DFT results

DFT (r2SCAN) run on LaAgAsF, (100)-oriented slab, about 8 Å thick, orientation given in the ordered crystal's axes, with bromine in place of the outermost fluorine finished: electron affinity χ = 4.20 eV
HSE12 run on monoclinic Ga6PAs5 (C2, #5), (100) facet, 11.9-Å-thick slab finished: electron affinity χ = 3.75 eV
DFT (PBEsol) run on monoclinic Sr2AuN (P2_1/m, #11), (110) facet, 8.9-Å-thick slab finished: electron affinity χ = 2.07 eV
DFT (r2SCAN) run on Ca2SiO4 (C2/c), (001) surface, 8.9 Å film finished: electron affinity χ = 2.17 eV